DFT results

Task: estimate the LDA on r2SCAN+rVV10 geometries result for an unsupported (001) slab of rutile TiO2 (space group P42/mnm) containing 3 cation layers (pristine surface, fixed symmetry) (remark: not checked against measurements; keeps its phase only while its symmetry is held).
Answer: E_surf (mean of both faces) 2.33 J/m2 and unsigned vacuum potential jump ΔV_vac between opposite faces 0.00 eV

Task: estimate the ωB97M-V//ωB97X-D3(BJ) result for the gas-phase dissociation GaMe(nBu)⁻ → Ga(nBu) + CH3⁻ (remark: not checked against measurements).
Answer: energy change on dissociation at 0 K 2.44 eV

Q: What does optB88-vdW//rev-vdW-DF2 give for adsorbed Al(CH3)2Cl on Al/Co-terminated CoAl(110) (remark: the same calculation in rev-vdW-DF2 missed its lab check on binding energies; some starts fell apart, so it may be short-lived)?
A: The harmonic ΔG_ads at 200 °C, 10 Pa is -0.22 eV, the harmonic ΔG_ads at 300 °C, 10 Pa is 0.04 eV and the harmonic ΔG_ads at 400 °C, 10 Pa is 0.30 eV.

Q: What does r2SCAN on HSE06 geometries give for a Ni_Ga center in gallium nitride (GaN) (charge -1, spin 1, about C1 symmetry, nucleus: Ga with 4 N at 1.91 to 1.96 Å, 3.13 Å from the atom with the most spin) (remark: the isotropic part lacks core polarization; in a test radical the isotropic part was over 25% off the all-electron value)?
A: The Fermi contact term for ⁶⁹Ga is 11.8 MHz and the b(⁶⁹Ga) (axial hf term, A∥ = a + 2b) is 1.06 MHz.

Q: What does ωB97X-D3(BJ) give for gaseous CoCl(CO)⁻ (doublet, anion of: carbonylchlorocobalt)?
A: The R_Co–Cl is 2.184 angstrom, the R_Co–C is 1.684 angstrom and the carbon–cobalt–chlorine angle is 180 deg.

Task: estimate the r2SCAN+rVV10 result for 3 W atoms clustered on an α-cristobalite SiO2(101) surface having 4.9 single surface hydroxyls (one OH per Si) per nm² (no reaction with the surface) (remark: this method missed its lab check; may include a change of the surface itself; rests on an intact structure that is metastable against reacting with the surface; the flat form isn't level).
Answer: energy of the heaped or upright form less the flat-lying form -0.11 eV

Q: What does PBEsol + a wind-force scattering model give for a single Al self-diffusion hop by the vacancy mechanism in zirconium trialuminide (Al3Zr) [I4/mmm] (Al(4c) → Al(4c) jump between equivalent sites, d = 2.83 Å, fractional displacement (-0.5, -0.5, 0), D0_23 structure) (remark: the same calculation in r2SCAN missed its lab check; the calculated sign isn't robust; its sign is often wrong in transition metals)?
A: The electromigration wind-force coefficient K, Z*_wind × ρ, with j parallel to the jump vector (negative = force in the direction of electron flow) is -7 uOhm cm.

Task: estimate the DFT-PBEsol result for the band of the wag of SiH2 bonded to Cl and Si (one mode per cell) at the reacting site after the step SiH2Cl2(g) → SiH2Cl* + Cl* (at the two atoms of one dimer (bare Si and bare Si)) on otherwise H-covered Si(001)-2×1 (2.4 nm² cell) (remark: not checked against measurements; the product may have lower forms; rough, from few k-points).
Answer: in-plane infrared intensity I_x + I_y per cell 54 km/mol

Q: What does r2SCAN+rVV10 give for the etch step *WO2F + *F → WO2F2(g) (the W is an adatom, and takes F from the terrace) on W(110) with 3.5 F per nm² on its terrace (1.13 nm² cell) (remark: not checked against measurements; other bonds change too; the saddle may be that of another motion)?
A: The activation energy barrier is 0.31 eV, the E_a,rev (from the adsorbed products) is 0.19 eV and the overall energy barrier, desorption included (largest energy rise from any state to any later state) is 4.51 eV.

Q: What does DFT-r2SCAN give for an In atom (bonded to 5 O and 1 H; to 6 O without the defect; 1.95 Å from the defect) at an O vacancy holding one H (charge +1; as H on metal; the missing O was bonded to 2 In and 2 Zn; nearest metals Zn at 1.9 Å, In at 2.1 Å, In at 2.9 Å, Zn at 3.1 Å and Ga at 3.1 Å) in non-crystalline In–Ga–Zn oxide with [In]:[Ga]:[Zn] = 3:1:2 (remark: such values missed their lab check, which had only other elements; a learned potential made the glass)?
A: The ¹¹⁵In C_Q is -169 MHz and the η (EFG) is 0.75.

Q: What does HSE06+rVV10 on r2SCAN+rVV10 geometries give for isolated Zn atom on free-standing monolayer h-BN with a tetravacancy (one N and its 3 neighbours removed) whose 6 rim sites are occupied by O (remark: not checked against measurements)?
A: The penetration barrier through the sheet from the landing site is 1.35 eV.

Q: What does DFT-r2SCAN give for an In atom (neighbours O at 2.12, 2.15, 2.17, 2.17, 2.18 and 2.20 Å; nearest metal In at 3.15 Å; 2.85 Å from the defect) at interstitial H (charge +1; as a hydroxyl; nearest metals In at 2.5 Å, In at 2.6 Å, In at 2.7 Å, In at 2.7 Å and In at 2.7 Å) in amorphous In2O3 (remark: not checked against measurements; a learned potential made the glass; without the cell's charged background, about 0.2 eV higher per unit of positive charge; with the core hole its sign may differ)?
A: The initial-state In 1s binding energy relative to the average for indium in the defect-free film is -0.08 eV and the initial-state In 1s core-level binding energy shift relative to the same atom in the defect-free structure is 0.29 eV.